DFT results

According to PBE, CrVP [No. 62] has an enthalpy of formation of -0.65 eV/atom.
According to r²SCAN+U, VMnKF6 [No. 74] has a calculated band gap Eg of 1.75 eV.